Simulation summary

Crystal & Symmetry & Method & Result \\
\hline
Ga2Te3 & Cc & r2SCAN+rVV10 & mean atoms-in-molecules (AIM) basin volume for Ga 18.2 Å³; mean atoms-in-molecules (AIM) basin volume for Te 39.8 Å³ \\
Pd3Cu4Au2 & C2/m & r2SCAN & mean atoms-in-molecules (AIM) basin volume for Pd 15.4 Å³; mean atoms-in-molecules (AIM) basin volume for Cu 11.1 Å³; mean atoms-in-molecules (AIM) basin volume for Au 17.7 Å³ \\
CsKSiTe2S & P-1 & r2SCAN+rVV10 & mean atoms-in-molecules (AIM) basin volume for Cs 41.7 Å³; mean atoms-in-molecules (AIM) basin volume for K 23.7 Å³; mean atoms-in-molecules (AIM) basin volume for Si 11.7 Å³; mean atoms-in-molecules (AIM) basin volume for Te 57.0 Å³; mean atoms-in-molecules (AIM) basin volume for S 36.1 Å³ \\
NbNiCuZn & P4mm & r2SCAN & mean atoms-in-molecules (AIM) basin volume for Nb 14.4 Å³; mean atoms-in-molecules (AIM) basin volume for Ni 13.0 Å³; mean atoms-in-molecules (AIM) basin volume for Cu 13.6 Å³; mean atoms-in-molecules (AIM) basin volume for Zn 11.8 Å³ \\
V3Ni20B6 & Fm-3m & r2SCAN & mean atoms-in-molecules (AIM) basin volume for V 9.4 Å³; mean atoms-in-molecules (AIM) basin volume for Ni 10.4 Å³; mean atoms-in-molecules (AIM) basin volume for B 7.1 Å³ \\
K3HTe & Pm-3m & r2SCAN+rVV10 & mean atoms-in-molecules (AIM) basin volume for K 22.7 Å³; mean atoms-in-molecules (AIM) basin volume for H 15.6 Å³; mean atoms-in-molecules (AIM) basin volume for Te 64.6 Å³ \\
Y5ZrIn6 & C2/m & r2SCAN & mean atoms-in-molecules (AIM) basin volume for Y 18.5 Å³; mean atoms-in-molecules (AIM) basin volume for Zr 21.1 Å³; mean atoms-in-molecules (AIM) basin volume for In 32.2 Å³ \\
V2CrAl & P4/mmm & r2SCAN & mean atoms-in-molecules (AIM) basin volume for V 12.8 Å³; mean atoms-in-molecules (AIM) basin volume for Cr 14.4 Å³; mean atoms-in-molecules (AIM) basin volume for Al 15.2 Å³ \\
TiMnCu4Zn2 & P4/mmm & r2SCAN & mean atoms-in-molecules (AIM) basin volume for Ti 10.1 Å³; mean atoms-in-molecules (AIM) basin volume for Mn 11.6 Å³; mean atoms-in-molecules (AIM) basin volume for Cu 14.0 Å³; mean atoms-in-molecules (AIM) basin volume for Zn 13.1 Å³ \\
YRu2Ge3 & Cmcm & r2SCAN & mean atoms-in-molecules (AIM) basin volume for Y 15.3 Å³; mean atoms-in-molecules (AIM) basin volume for Ru 17.3 Å³; mean atoms-in-molecules (AIM) basin volume for Ge 18.7 Å³ \\
Rb2Ni2PoO6 & C2/m & r2SCAN+U & mean atoms-in-molecules (AIM) basin volume for Rb 22.9 Å³; mean atoms-in-molecules (AIM) basin volume for Ni 9.4 Å³; mean atoms-in-molecules (AIM) basin volume for Po 12.2 Å³; mean atoms-in-molecules (AIM) basin volume for O 14.3 Å³ \\
Y6SbP2Se3 & C2/m & r2SCAN & mean atoms-in-molecules (AIM) basin volume for Y 15.9 Å³; mean atoms-in-molecules (AIM) basin volume for Sb 38.3 Å³; mean atoms-in-molecules (AIM) basin volume for P 31.5 Å³; mean atoms-in-molecules (AIM) basin volume for Se 33.1 Å³ \\
La2Co4InGe3 & P-4m2 & r2SCAN & mean atoms-in-molecules (AIM) basin volume for La 21.3 Å³; mean atoms-in-molecules (AIM) basin volume for Co 15.3 Å³; mean atoms-in-molecules (AIM) basin volume for In 20.4 Å³; mean atoms-in-molecules (AIM) basin volume for Ge 19.9 Å³ \\
CoTi2Se4 & C2/m & r2SCAN & mean atoms-in-molecules (AIM) basin volume for Co 11.5 Å³; mean atoms-in-molecules (AIM) basin volume for Ti 9.9 Å³; mean atoms-in-molecules (AIM) basin volume for Se 25.4 Å³ \\
weberite-type La3NbO7 & Pnma & r2SCAN & mean atoms-in-molecules (AIM) basin volume for La 18.6 Å³; mean atoms-in-molecules (AIM) basin volume for Nb 9.0 Å³; mean atoms-in-molecules (AIM) basin volume for O 14.6 Å³ \\
BiMgO(AsO4) & P-1 & r2SCAN & mean atoms-in-molecules (AIM) basin volume for Bi 19.7 Å³; mean atoms-in-molecules (AIM) basin volume for Mg 4.8 Å³; mean atoms-in-molecules (AIM) basin volume for As 7.7 Å³; mean atoms-in-molecules (AIM) basin volume for O 14.8 Å³ \\
LaMg4Si2 & P42/mnm & r2SCAN & mean atoms-in-molecules (AIM) basin volume for La 25.1 Å³; mean atoms-in-molecules (AIM) basin volume for Mg 8.1 Å³; mean atoms-in-molecules (AIM) basin volume for Si 43.2 Å³ \\
(NH4)2MnF6 & P63mc & r2SCAN+U+rVV10 & mean atoms-in-molecules (AIM) basin volume for N 13.2 Å³; mean atoms-in-molecules (AIM) basin volume for H 2.3 Å³; mean atoms-in-molecules (AIM) basin volume for Mn 6.1 Å³; mean atoms-in-molecules (AIM) basin volume for F 13.8 Å³ \\
La3CrWO6S3 & P63/m & r2SCAN & mean atoms-in-molecules (AIM) basin volume for La 18.1 Å³; mean atoms-in-molecules (AIM) basin volume for Cr 9.0 Å³; mean atoms-in-molecules (AIM) basin volume for W 9.2 Å³; mean atoms-in-molecules (AIM) basin volume for O 12.4 Å³; mean atoms-in-molecules (AIM) basin volume for S 22.7 Å³ \\
RbEuZrF7 & Cmcm & r2SCAN & mean atoms-in-molecules (AIM) basin volume for Rb 28.0 Å³; mean atoms-in-molecules (AIM) basin volume for Eu 18.5 Å³; mean atoms-in-molecules (AIM) basin volume for Zr 9.6 Å³; mean atoms-in-molecules (AIM) basin volume for F 16.5 Å³ \\
BaY2O4 & Pnma & r2SCAN & mean atoms-in-molecules (AIM) basin volume for Ba 22.4 Å³; mean atoms-in-molecules (AIM) basin volume for Y 12.6 Å³; mean atoms-in-molecules (AIM) basin volume for O 15.4 Å³ \\
ReBr3 & R-3m & r2SCAN+rVV10 & mean atoms-in-molecules (AIM) basin volume for Re 14.5 Å³; mean atoms-in-molecules (AIM) basin volume for Br 32.7 Å³ \\
U2ZrS5 & Pnma & r2SCAN & mean atoms-in-molecules (AIM) basin volume for U 20.1 Å³; mean atoms-in-molecules (AIM) basin volume for Zr 12.6 Å³; mean atoms-in-molecules (AIM) basin volume for S 23.3 Å³ \\
Hf2Ta4Al3C3 & C2/c & r2SCAN & mean atoms-in-molecules (AIM) basin volume for Hf 13.8 Å³; mean atoms-in-molecules (AIM) basin volume for Ta 15.2 Å³; mean atoms-in-molecules (AIM) basin volume for Al 18.5 Å³; mean atoms-in-molecules (AIM) basin volume for C 11.6 Å³ \\
Ru2Rh & Cm & r2SCAN & mean atoms-in-molecules (AIM) basin volume for Ru 13.5 Å³; mean atoms-in-molecules (AIM) basin volume for Rh 13.7 Å³ \\
LiSn & P2/m & r2SCAN & mean atoms-in-molecules (AIM) basin volume for Li 3.9 Å³; mean atoms-in-molecules (AIM) basin volume for Sn 37.2 Å³ \\
Fe2OsBr8 & C2/m & r2SCAN+U+rVV10 & mean atoms-in-molecules (AIM) basin volume for Fe 14.2 Å³; mean atoms-in-molecules (AIM) basin volume for Os 15.5 Å³; mean atoms-in-molecules (AIM) basin volume for Br 34.5 Å³ \\
VSb & Pnma & r2SCAN & mean atoms-in-molecules (AIM) basin volume for V 12.7 Å³; mean atoms-in-molecules (AIM) basin volume for Sb 28.6 Å³ \\
AgMn4O8 & C2/m & r2SCAN+U & mean atoms-in-molecules (AIM) basin volume for Ag 21.2 Å³; mean atoms-in-molecules (AIM) basin volume for Mn 7.2 Å³; mean atoms-in-molecules (AIM) basin volume for O 13.6 Å³ \\
AgCu2PdCl6 & P-1 & r2SCAN+U+rVV10 & mean atoms-in-molecules (AIM) basin volume for Ag 17.5 Å³; mean atoms-in-molecules (AIM) basin volume for Cu 15.1 Å³; mean atoms-in-molecules (AIM) basin volume for Pd 14.5 Å³; mean atoms-in-molecules (AIM) basin volume for Cl 24.0 Å³ \\
Sr6BiSb2As & P21/c & r2SCAN+rVV10 & mean atoms-in-molecules (AIM) basin volume for Sr 24.1 Å³; mean atoms-in-molecules (AIM) basin volume for Bi 64.3 Å³; mean atoms-in-molecules (AIM) basin volume for Sb 68.8 Å³; mean atoms-in-molecules (AIM) basin volume for As 50.9 Å³ \\
Ba2Cu3As4 & Ibam & r2SCAN & mean atoms-in-molecules (AIM) basin volume for Ba 26.0 Å³; mean atoms-in-molecules (AIM) basin volume for Cu 14.6 Å³; mean atoms-in-molecules (AIM) basin volume for As 26.0 Å³ \\